First-principles data

Q: What does r2SCAN+U+rVV10 give for FeReF7 [P2_1, #4]?
A: The magnetic moment is 0.00 μB/atom.

Q: What does r²SCAN give for manganese molybdate [I4_1md, #109]?
A: The magnetic moment is 0.83 μB/atom.

Q: What does r²SCAN give for SmCrCoSi2 [P4/nmm, #129] (remark: 4f moments left out)?
A: The magnetic moment is 0.00 μB/atom.

Task: estimate the r²SCAN result for Sc4MgSi2 [C2/m, #12] (remark: the magnetic order is undecided).
Answer: magnetic moment 0.05 μB/atom